CsRbMg2As2 [P4mm] / PBEsol+D3(BJ) / computed lowest direct band-gap energy E_dir: 1.074 eV
ordered MgTe₀.₂₅Se₀.₇₅ [Pm3̄m], +2% (111) biaxial strain / PBEsol / computed lowest direct band-gap energy E_dir: 0.965 eV